| Crystal | Method | Remark | Result |
|---|---|---|---|
| P-6m2 NbN(10-10) on F-43m AlP(110) | r2SCAN+rVV10 | this method failed a lab check: work of separation | work of separation W_sep 0.69 J/m² |
| rhombohedral GeSb₂Te₄(0001) on an orthorhombic ZnAs(001) substrate | r2SCAN+rVV10 | - | work of separation W_sep 0.34 J/m²; smallest cross-interface atomic separation 2.89 Å; interface dipole potential -0.38 eV |
| monoclinic LaTaO₄(001) on an orthorhombic OsAs₂(010) substrate | r2SCAN+rVV10 | - | work of separation W_sep 0.56 J/m²; smallest cross-interface atomic separation 1.79 Å; interface dipole potential -1.81 eV |
| R-3 Mo3Te4(10-11) on Pmc21 AlGaN2(010) [wurtzite (10-10)] | r2SCAN+rVV10 | this method failed a lab check: work of separation | work of separation W_sep 0.64 J/m² |